trigonal Cu2SSe in No. 156 was studied in PBE, where its V/N equals 18.7 Å3/atom.

Within PBE, PrFe4As2 in P42/mnm is found to have a V/N of 15.6 Å3/atom.

rhombohedral Zr2HgCdS6 in No. 155 (biaxial ε∥ = +1.6%, (0001) plane) was studied in PBEsol, where its V/N equals 22.3 Å3/atom.

Within SevenNet-l3i5 (machine-learned potential), cubic ReCrSr2O6 in No. 225 is found to have a V/N of 12.5 Å3/atom.

Within PET-MAD-S 1.6 (machine-learned potential), monoclinic SnSi2Ge3 in No. 8 (ordered Cm structure with 44% unlike-atom pairs) is found to have a V/N of 23.7 Å3/atom.

tetragonal NiCoTbP3 in No. 139 was studied in PBE, where its V/N equals 14.4 Å3/atom.

Within vdW-DF2, orthorhombic NiPtCoMn in No. 47 (biaxial ε∥ = +1.5%, (001) plane) is found to have a V/N of 14.2 Å3/atom.

monoclinic SnSiO4 in No. 4 (biaxial ε∥ = +2%, (001) plane) was studied in PBE, where its V/N equals 19.0 Å3/atom.